GGA-PBEsol predicts that Pb substituting for Sb in YZrSb in I4/mmm (1 in 10) has a substitution energy of 1.3 eV.

HSE predicts that Pb replacing Bi in Ba$_2$Bi in I4/mmm (site fraction 1/10) has a substitution energy of 0.9 eV.

rVV10 predicts that S replacing Cl (3-fold site) in NaAgCl$_6$ in P$\bar{1}$ (site fraction 1/24) has a substitution energy of 2.1 eV.

r²SCAN gives Ge replacing Mn (site 1 of 2) in Mn$_4$CrSe$_8$ in R$\bar{3}$m (site fraction 1/8) a substitution energy of 1.9 eV.

GGA-PBEsol gives Ga replacing Ge in Sn$_2$GeSi$_2$ in C2/m (site fraction 1/6) a substitution energy of 0.1 eV.

MACE-MPA-0+D3(BJ) (machine-learned potential) predicts that Se substituting for O (3-fold site) in Bi12SnO20 in I23 (1 in 20) has a substitution energy of 2.3 eV.

PET-OMat-S (machine-learned potential) gives Cd replacing Zn in Mg$_2$ZnSb$_2$ in P3m1 (site fraction 1/9) a substitution energy of 0.0 eV.

GGA-PBEsol predicts that Se replacing O in ferroelectric LiTaO$_3$ in R3c (site fraction 1/24) (remark: doubtful: the cell isn't fully relaxed) has a substitution energy of 5.6 eV.

r²SCAN gives Ga replacing Al (site 1 of 3) in PtCuAl$_6$ in P4/mmm (site fraction 1/24) a substitution energy of 0.2 eV.

DFT-LDA gives Cd substituting for Mg in Mg3Ir2CuIn3 in P-62m (1 in 9) (remark: doubtful: it includes the strain energy of another functional's geometry) a substitution energy of 0.7 eV.

r²SCAN predicts that Sb replacing Ta (site 2 of 2) in Ta$_2$W$_3$S$_8$Se$_2$ in P1 (site fraction 1/4) (remark: doubtful: it includes the strain energy of another functional's geometry) has a substitution energy of 5.3 eV.

GGA-PBEsol gives Ti replacing Ca in Ca$_2$CoC in I$\bar{4}$2d (site fraction 1/12) a substitution energy of 0.5 eV.

HSE predicts that Pt replacing Co (next to 6 Sc and 3 Zn) in ScCoZn in P31m (site fraction 1/9) has a substitution energy of -2.9 eV.

r²SCAN predicts that S substituting for O in Ba4In2O in P21/m (1 in 4) (remark: doubtful) has a substitution energy of 1.9 eV.

r2SCAN+rVV10 predicts that Ag replacing Pt in LaPtPdIn in P$\bar{6}$m2 (site fraction 1/8) has a substitution energy of 1.2 eV.

GGA-PBEsol predicts that Si replacing Sb in La$_5$Ni$_2$Sb in Fmmm (site fraction 1/4) has a substitution energy of 0.9 eV.